Computed values

Q: What does PBE+D3 give for a neutral monovacancy (V_Cu) in fcc Cu (27-atom cell, from the pure elements) (remark: doubtful: it includes the strain energy of another functional's geometry)?
A: The formation energy is 1.30 eV.
When Cu (fcc, Fm-3m) is measured, the vacancy formation energy is 1.24 eV (monovacancy, positron annihilation).

Task: estimate the PBE result for a neutral vacancy on the Se sublattice (V_Se) (site 5 of 6) in HfTaSe3Te (Pm) (24-atom cell, from the pure elements) (remark: doubtful: it includes the strain energy of another functional's geometry).
Answer: formation energy 2.86 eV

Q: What does r2SCAN+D3(BJ) give for a neutral vacancy on the O sublattice (V_O) (next to 3 Sn) in Mg2Sn3O8 (P63mc) (26-atom cell, from the pure elements) (remark: doubtful: it includes the strain energy of another functional's geometry)?
A: The formation energy is 4.59 eV.

Task: estimate the r²SCAN result for a neutral vacancy on the Si sublattice (V_Si) (site 2 of 5) in SnSi5Ge6 (Pm) (24-atom cell, from the pure elements) (remark: doubtful).
Answer: formation energy 2.58 eV